When Ag1 Mn1 S4 Zn2 (space group I-42m, no. 121) is calculated with r²SCAN, the electric field gradient (EFG) Vzz at silver nuclei is 0.28 ×10²¹ V/m², the η of the EFG at Ag is 0.00, the electric field gradient (EFG) Vzz at zinc nuclei is 0.28 ×10²¹ V/m², the η of the EFG at Zn is 0.00, the modulus of the zinc nuclear quadrupole coupling e²Qq/h is 0.814 MHz and the highest Zn NQR frequency is 0.244 MHz.
When B2 Nb3 Sn1 (space group P63/mmc, no. 194) is calculated with r²SCAN, the electric field gradient (EFG) Vzz at tin nuclei is -26.8 ×10²¹ V/m², the η of the EFG at Sn is 0.00, the electric field gradient (EFG) Vzz at boron nuclei is 0.11 ×10²¹ V/m², the η of the EFG at B is 0.00, the modulus of the boron nuclear quadrupole coupling e²Qq/h is 0.111 MHz and the highest B NQR frequency is 0.056 MHz.
When Ba2 Bi1 O5 Sc1 (space group Cmc21, no. 36) is calculated with r²SCAN, the electric field gradient (EFG) Vzz at bismuth nuclei is -13.5 ×10²¹ V/m², the η of the EFG at Bi is 0.99, the modulus of the bismuth nuclear quadrupole coupling e²Qq/h is 138 MHz, the highest Bi NQR frequency is 21.1 MHz, the electric field gradient (EFG) Vzz at scandium nuclei is -1.54 ×10²¹ V/m² and the η of the EFG at Sc is 0.41.
We ran r²SCAN on AgTaWO6 (space group P-31c) and found that its electric field gradient (EFG) Vzz at silver nuclei is 1.07 ×10²¹ V/m², its η of the EFG at Ag is 0.00, its electric field gradient (EFG) Vzz at tantalum nuclei is 4.61 ×10²¹ V/m², its η of the EFG at Ta is 0.00, its modulus of the tantalum nuclear quadrupole coupling e²Qq/h is 353 MHz and its highest Ta NQR frequency is 75.7 MHz.
We ran r²SCAN on Au2 Si1 Sr1 (space group Cmcm, no. 63) and found that its electric field gradient (EFG) Vzz at strontium nuclei is 4.87 ×10²¹ V/m², its η of the EFG at Sr is 0.49, its modulus of the strontium nuclear quadrupole coupling e²Qq/h is 35.9 MHz, its highest Sr NQR frequency is 5.87 MHz, its electric field gradient (EFG) Vzz at silicon nuclei is 1.98 ×10²¹ V/m² and its η of the EFG at Si is 0.21.
When La2IrPt3Sn4 (space group P-4m2) is calculated with r²SCAN, the electric field gradient (EFG) Vzz at lanthanum nuclei is 3.53 ×10²¹ V/m², the η of the EFG at La is 0.45, the modulus of the lanthanum nuclear quadrupole coupling e²Qq/h is 17.6 MHz and the highest La NQR frequency is 3.68 MHz.
We ran r²SCAN on Ca2 Ga2 In1 (space group Cmmm, no. 65) and found that its electric field gradient (EFG) Vzz at calcium nuclei is -0.32 ×10²¹ V/m², its η of the EFG at Ca is 0.20, its modulus of the calcium nuclear quadrupole coupling e²Qq/h is 0.316 MHz, its highest Ca NQR frequency is 0.067 MHz, its electric field gradient (EFG) Vzz at indium nuclei is -3.79 ×10²¹ V/m² and its η of the EFG at In is 0.05.
We ran r²SCAN on Cu1 Hf1 Ni4 (space group F-43m, no. 216) and found that its electric field gradient (EFG) Vzz at hafnium nuclei is 0.00 ×10²¹ V/m², its electric field gradient (EFG) Vzz at nickel nuclei is -1.95 ×10²¹ V/m², its η of the EFG at Ni is 0.00, its modulus of the nickel nuclear quadrupole coupling e²Qq/h is 7.65 MHz, its highest Ni NQR frequency is 3.82 MHz and its electric field gradient (EFG) Vzz at copper nuclei is 0.00 ×10²¹ V/m².
We ran r²SCAN+U on Ba2 O6 Sn1 V1 (space group I4/mmm, no. 139) and found that its electric field gradient (EFG) Vzz at vanadium nuclei is 3.28 ×10²¹ V/m², its η of the EFG at V is 0.00, its modulus of the vanadium nuclear quadrupole coupling e²Qq/h is 4.12 MHz and its highest V NQR frequency is 0.882 MHz.
When Ca3 O8 P2 (space group P21/c, no. 14) is calculated with r²SCAN, the electric field gradient (EFG) Vzz at phosphorus nuclei is -0.80 ×10²¹ V/m² and the η of the EFG at P is 0.19.
We ran r²SCAN+U on LaCrUO6 (space group P-31c) and found that its electric field gradient (EFG) Vzz at lanthanum nuclei is -7.27 ×10²¹ V/m², its η of the EFG at La is 0.00, its modulus of the lanthanum nuclear quadrupole coupling e²Qq/h is 36.2 MHz, its highest La NQR frequency is 7.76 MHz, its electric field gradient (EFG) Vzz at chromium nuclei is -0.44 ×10²¹ V/m² and its η of the EFG at Cr is 0.00.
We ran r²SCAN+rVV10 on CrSbS4 (space group C2/m) and found that its electric field gradient (EFG) Vzz at chromium nuclei is 1.16 ×10²¹ V/m², its η of the EFG at Cr is 0.01, its modulus of the chromium nuclear quadrupole coupling e²Qq/h is 4.21 MHz, its highest Cr NQR frequency is 2.10 MHz, its electric field gradient (EFG) Vzz at antimony nuclei is -6.74 ×10²¹ V/m² and its η of the EFG at Sb is 0.22.
We ran r²SCAN on Fe5 Pd2 Pt5 (space group C2/m, no. 12) and found that its electric field gradient (EFG) Vzz at palladium nuclei is 2.79 ×10²¹ V/m², its η of the EFG at Pd is 0.31, its modulus of the palladium nuclear quadrupole coupling e²Qq/h is 44.5 MHz and its highest Pd NQR frequency is 13.1 MHz.
When S1 V4 Zr9 (space group Cmcm, no. 63) is calculated with r²SCAN, the electric field gradient (EFG) Vzz at sulfur nuclei is 2.31 ×10²¹ V/m², the η of the EFG at S is 0.90, the modulus of the sulfur nuclear quadrupole coupling e²Qq/h is 3.87 MHz and the highest S NQR frequency is 2.18 MHz.
When Sn2 Zn1 Zr6 (space group P-62m, no. 189) is calculated with r²SCAN, the electric field gradient (EFG) Vzz at zinc nuclei is -1.79 ×10²¹ V/m², the η of the EFG at Zn is 0.00, the modulus of the zinc nuclear quadrupole coupling e²Qq/h is 5.29 MHz, the highest Zn NQR frequency is 1.59 MHz, the electric field gradient (EFG) Vzz at tin nuclei is 10.3 ×10²¹ V/m² and the η of the EFG at Sn is 0.00.
We ran r²SCAN+rVV10 on Ba2NCl (space group R-3m) and found that its electric field gradient (EFG) Vzz at barium nuclei is -0.43 ×10²¹ V/m², its η of the EFG at Ba is 0.00, its modulus of the barium nuclear quadrupole coupling e²Qq/h is 2.44 MHz, its highest Ba NQR frequency is 1.22 MHz, its electric field gradient (EFG) Vzz at nitrogen nuclei is 0.89 ×10²¹ V/m² and its η of the EFG at N is 0.00.
When CaCoP (space group P4/nmm) is calculated with r²SCAN+rVV10, the electric field gradient (EFG) Vzz at calcium nuclei is -0.99 ×10²¹ V/m², the η of the EFG at Ca is 0.00, the modulus of the calcium nuclear quadrupole coupling e²Qq/h is 0.982 MHz, the highest Ca NQR frequency is 0.210 MHz, the electric field gradient (EFG) Vzz at cobalt nuclei is -1.57 ×10²¹ V/m² and the η of the EFG at Co is 0.00.
We ran r²SCAN on YZrNi4Ga2 (space group P-6m2) and found that its electric field gradient (EFG) Vzz at yttrium nuclei is -6.42 ×10²¹ V/m², its η of the EFG at Y is 0.00, its electric field gradient (EFG) Vzz at zirconium nuclei is -4.04 ×10²¹ V/m², its η of the EFG at Zr is 0.00, its modulus of the zirconium nuclear quadrupole coupling e²Qq/h is 17.2 MHz and its highest Zr NQR frequency is 5.15 MHz.
When Cu2 P1 Sb1 Sr2 (space group P-6m2, no. 187) is calculated with r²SCAN, the electric field gradient (EFG) Vzz at strontium nuclei is -1.43 ×10²¹ V/m², the η of the EFG at Sr is 0.00, the modulus of the strontium nuclear quadrupole coupling e²Qq/h is 10.5 MHz, the highest Sr NQR frequency is 1.75 MHz, the electric field gradient (EFG) Vzz at antimony nuclei is 2.31 ×10²¹ V/m² and the η of the EFG at Sb is 0.00.
We ran r²SCAN on Ca1 O6 Os1 Ra1 (space group P312, no. 149) and found that its electric field gradient (EFG) Vzz at radium nuclei is -9.12 ×10²¹ V/m², its η of the EFG at Ra is 0.00, its electric field gradient (EFG) Vzz at calcium nuclei is 1.90 ×10²¹ V/m², its η of the EFG at Ca is 0.00, its modulus of the calcium nuclear quadrupole coupling e²Qq/h is 1.88 MHz and its highest Ca NQR frequency is 0.402 MHz.
When Mg4 Pt1 Sn1 (space group C2/c, no. 15) is calculated with r²SCAN, the electric field gradient (EFG) Vzz at tin nuclei is 9.73 ×10²¹ V/m² and the η of the EFG at Sn is 0.94.
When Co1 Cu1 H6 Na2 (space group P-3m1, no. 164) is calculated with r²SCAN, the electric field gradient (EFG) Vzz at hydrogen nuclei is 0.85 ×10²¹ V/m², the η of the EFG at H is 0.30, the modulus of the hydrogen nuclear quadrupole coupling e²Qq/h is 0.059 MHz and the highest H NQR frequency is 0.048 MHz.
When ZrPd7Al2 (space group I4/mmm) is calculated with r²SCAN, the electric field gradient (EFG) Vzz at zirconium nuclei is -1.26 ×10²¹ V/m², the η of the EFG at Zr is 0.00, the modulus of the zirconium nuclear quadrupole coupling e²Qq/h is 5.37 MHz, the highest Zr NQR frequency is 1.61 MHz, the electric field gradient (EFG) Vzz at aluminum nuclei is -0.28 ×10²¹ V/m² and the η of the EFG at Al is 0.00.
When Ba2 Ge1 Sn1 Te5 (space group Cmc21, no. 36) is calculated with r²SCAN+rVV10, the electric field gradient (EFG) Vzz at tin nuclei is -6.17 ×10²¹ V/m², the η of the EFG at Sn is 0.17, the electric field gradient (EFG) Vzz at germanium nuclei is -3.99 ×10²¹ V/m², the η of the EFG at Ge is 0.70, the modulus of the germanium nuclear quadrupole coupling e²Qq/h is 18.9 MHz and the highest Ge NQR frequency is 3.02 MHz.